Q: What does PBE+SOC give for GeMgNP (space group #156)?
A: The hole effective mass (harmonic mean over directions) is 0.400 m0.